Zr3RhSe (space group Cmcm) was studied in r²SCAN, where its absorption cross section per particle volume (C_abs/V) for a small sphere immersed in water, 400 to 700 nm equals 17 μm²/μm³ and its absorption cross section per particle volume (C_abs/V) for a small sphere immersed in water, 700 to 1350 nm equals 4.6 μm²/μm³.
Within r²SCAN, Cu7Si (space group Fm-3m) is found to have an absorption cross section per particle volume (C_abs/V) for a small sphere immersed in water, 400 to 700 nm of 20 μm²/μm³ and an absorption cross section per particle volume (C_abs/V) for a small sphere immersed in water, 700 to 1350 nm of 2.3 μm²/μm³.
Within r2SCAN+rVV10, Ag3Br2Cl2 (space group P-1) is found to have an absorption cross section per particle volume (C_abs/V) for a small sphere immersed in water, 400 to 700 nm of 4.3 μm²/μm³ and an absorption cross section per particle volume (C_abs/V) for a small sphere immersed in water, 700 to 1350 nm of 28 μm²/μm³.
C16 Zr2Rh was studied in r²SCAN, where its absorption cross section per particle volume (C_abs/V) for a small sphere immersed in water, 400 to 700 nm equals 14 μm²/μm³ and its absorption cross section per particle volume (C_abs/V) for a small sphere immersed in water, 700 to 1350 nm equals 4.5 μm²/μm³.
Zr6AgO (space group P-1) was studied in r²SCAN, where its absorption cross section per particle volume (C_abs/V) for a small sphere immersed in water, 400 to 700 nm equals 15 μm²/μm³ and its absorption cross section per particle volume (C_abs/V) for a small sphere immersed in water, 700 to 1350 nm equals 4.9 μm²/μm³.
Within r²SCAN, ScRh3B (space group Pm-3m) is found to have an absorption cross section per particle volume (C_abs/V) for a small sphere immersed in water, 400 to 700 nm of 9.6 μm²/μm³ and an absorption cross section per particle volume (C_abs/V) for a small sphere immersed in water, 700 to 1350 nm of 3.3 μm²/μm³.
Y3Pt2Si3 (space group Cmcm) was studied in r²SCAN, where its absorption cross section per particle volume (C_abs/V) for a small sphere immersed in water, 400 to 700 nm equals 15 μm²/μm³ and its absorption cross section per particle volume (C_abs/V) for a small sphere immersed in water, 700 to 1350 nm equals 5.8 μm²/μm³.
ScRu5Ga4 (space group P4/mmm) was studied in r²SCAN, where its absorption cross section per particle volume (C_abs/V) for a small sphere immersed in water, 400 to 700 nm equals 16 μm²/μm³ and its absorption cross section per particle volume (C_abs/V) for a small sphere immersed in water, 700 to 1350 nm equals 8.8 μm²/μm³.
Cu5Au (space group Amm2) was studied in r²SCAN, where its absorption cross section per particle volume (C_abs/V) for a small sphere immersed in water, 400 to 700 nm equals 23 μm²/μm³ and its absorption cross section per particle volume (C_abs/V) for a small sphere immersed in water, 700 to 1350 nm equals 3.4 μm²/μm³.
La2Pd2Ga (space group P4/mbm) was studied in r²SCAN, where its absorption cross section per particle volume (C_abs/V) for a small sphere immersed in water, 400 to 700 nm equals 19 μm²/μm³ and its absorption cross section per particle volume (C_abs/V) for a small sphere immersed in water, 700 to 1350 nm equals 6.3 μm²/μm³.
Sc8AsP3Se4 (space group R-3m) was studied in r²SCAN, where its absorption cross section per particle volume (C_abs/V) for a small sphere immersed in water, 400 to 700 nm equals 12 μm²/μm³ and its absorption cross section per particle volume (C_abs/V) for a small sphere immersed in water, 700 to 1350 nm equals 15 μm²/μm³.
Zn4InAs3 (space group R-3m) was studied in r²SCAN, where its absorption cross section per particle volume (C_abs/V) for a small sphere immersed in water, 400 to 700 nm equals 6.4 μm²/μm³ and its absorption cross section per particle volume (C_abs/V) for a small sphere immersed in water, 700 to 1350 nm equals 1.9 μm²/μm³.
Within r²SCAN, Sc3AgAl2 (space group P4/mmm) is found to have an absorption cross section per particle volume (C_abs/V) for a small sphere immersed in water, 400 to 700 nm of 19 μm²/μm³ and an absorption cross section per particle volume (C_abs/V) for a small sphere immersed in water, 700 to 1350 nm of 4.7 μm²/μm³.
ScZr5C6 (space group C2/m) was studied in r²SCAN, where its absorption cross section per particle volume (C_abs/V) for a small sphere immersed in water, 400 to 700 nm equals 21 μm²/μm³ and its absorption cross section per particle volume (C_abs/V) for a small sphere immersed in water, 700 to 1350 nm equals 7.2 μm²/μm³.
Ti2AuAl3 (space group R-3m) was studied in r²SCAN, where its absorption cross section per particle volume (C_abs/V) for a small sphere immersed in water, 400 to 700 nm equals 17 μm²/μm³ and its absorption cross section per particle volume (C_abs/V) for a small sphere immersed in water, 700 to 1350 nm equals 5.7 μm²/μm³.
HfCuSi (space group I4/mmm) was studied in r²SCAN, where its absorption cross section per particle volume (C_abs/V) for a small sphere immersed in water, 400 to 700 nm equals 13 μm²/μm³ and its absorption cross section per particle volume (C_abs/V) for a small sphere immersed in water, 700 to 1350 nm equals 7.0 μm²/μm³.
Ta4W3 (space group Cm) was studied in r²SCAN, where its absorption cross section per particle volume (C_abs/V) for a small sphere immersed in water, 400 to 700 nm equals 13 μm²/μm³ and its absorption cross section per particle volume (C_abs/V) for a small sphere immersed in water, 700 to 1350 nm equals 5.3 μm²/μm³.
Within r²SCAN, Zr3C2N (space group I4/mmm) is found to have an absorption cross section per particle volume (C_abs/V) for a small sphere immersed in water, 400 to 700 nm of 14 μm²/μm³ and an absorption cross section per particle volume (C_abs/V) for a small sphere immersed in water, 700 to 1350 nm of 14 μm²/μm³.
Within r²SCAN, Y2Rh4Cu2B (space group I4/mmm) is found to have an absorption cross section per particle volume (C_abs/V) for a small sphere immersed in water, 400 to 700 nm of 12 μm²/μm³ and an absorption cross section per particle volume (C_abs/V) for a small sphere immersed in water, 700 to 1350 nm of 3.6 μm²/μm³.
Zr3NbC4 (space group R-3m) was studied in r²SCAN, where its absorption cross section per particle volume (C_abs/V) for a small sphere immersed in water, 400 to 700 nm equals 12 μm²/μm³ and its absorption cross section per particle volume (C_abs/V) for a small sphere immersed in water, 700 to 1350 nm equals 8.7 μm²/μm³.
Within r2SCAN+rVV10, CsZnSbTe3 (space group Cmcm) is found to have an absorption cross section per particle volume (C_abs/V) for a small sphere immersed in water, 400 to 700 nm of 12 μm²/μm³ and an absorption cross section per particle volume (C_abs/V) for a small sphere immersed in water, 700 to 1350 nm of 2.4 μm²/μm³.
SrNi2IrGa4 (space group R-3m) was studied in r²SCAN, where its absorption cross section per particle volume (C_abs/V) for a small sphere immersed in water, 400 to 700 nm equals 21 μm²/μm³ and its absorption cross section per particle volume (C_abs/V) for a small sphere immersed in water, 700 to 1350 nm equals 5.3 μm²/μm³.
Mn2NbGa (space group P4/mmm) was studied in r²SCAN, where its absorption cross section per particle volume (C_abs/V) for a small sphere immersed in water, 400 to 700 nm equals 9.7 μm²/μm³ and its absorption cross section per particle volume (C_abs/V) for a small sphere immersed in water, 700 to 1350 nm equals 3.3 μm²/μm³.
Ti2CP (space group P63/mmc) was studied in r²SCAN, where its absorption cross section per particle volume (C_abs/V) for a small sphere immersed in water, 400 to 700 nm equals 11 μm²/μm³ and its absorption cross section per particle volume (C_abs/V) for a small sphere immersed in water, 700 to 1350 nm equals 6.4 μm²/μm³.
Sr2ScPd3As4 (space group P-4m2) was studied in r²SCAN, where its absorption cross section per particle volume (C_abs/V) for a small sphere immersed in water, 400 to 700 nm equals 15 μm²/μm³ and its absorption cross section per particle volume (C_abs/V) for a small sphere immersed in water, 700 to 1350 nm equals 12 μm²/μm³.
Within r²SCAN, WPdPt6 (space group P4/mmm) is found to have an absorption cross section per particle volume (C_abs/V) for a small sphere immersed in water, 400 to 700 nm of 9.0 μm²/μm³ and an absorption cross section per particle volume (C_abs/V) for a small sphere immersed in water, 700 to 1350 nm of 2.0 μm²/μm³.
Within r2SCAN+rVV10, La4SI5 (space group C2/m) is found to have an absorption cross section per particle volume (C_abs/V) for a small sphere immersed in water, 400 to 700 nm of 22 μm²/μm³ and an absorption cross section per particle volume (C_abs/V) for a small sphere immersed in water, 700 to 1350 nm of 12 μm²/μm³.
Within r²SCAN, SrY3Al8 (space group P3m1) is found to have an absorption cross section per particle volume (C_abs/V) for a small sphere immersed in water, 400 to 700 nm of 12 μm²/μm³ and an absorption cross section per particle volume (C_abs/V) for a small sphere immersed in water, 700 to 1350 nm of 5.4 μm²/μm³.
Mg2ZrIn4 (space group I4/mmm) was studied in r²SCAN, where its absorption cross section per particle volume (C_abs/V) for a small sphere immersed in water, 400 to 700 nm equals 12 μm²/μm³ and its absorption cross section per particle volume (C_abs/V) for a small sphere immersed in water, 700 to 1350 nm equals 4.1 μm²/μm³.
Hf3Bi2Te2 (space group C2/m) was studied in r2SCAN+rVV10, where its absorption cross section per particle volume (C_abs/V) for a small sphere immersed in water, 400 to 700 nm equals 13 μm²/μm³ and its absorption cross section per particle volume (C_abs/V) for a small sphere immersed in water, 700 to 1350 nm equals 7.1 μm²/μm³.
Within r²SCAN, Ca4MgPt (space group F-43m) is found to have an absorption cross section per particle volume (C_abs/V) for a small sphere immersed in water, 400 to 700 nm of 50 μm²/μm³ and an absorption cross section per particle volume (C_abs/V) for a small sphere immersed in water, 700 to 1350 nm of 6.1 μm²/μm³.
Pd2Ag (space group C2/m) was studied in r²SCAN, where its absorption cross section per particle volume (C_abs/V) for a small sphere immersed in water, 400 to 700 nm equals 19 μm²/μm³ and its absorption cross section per particle volume (C_abs/V) for a small sphere immersed in water, 700 to 1350 nm equals 5.1 μm²/μm³.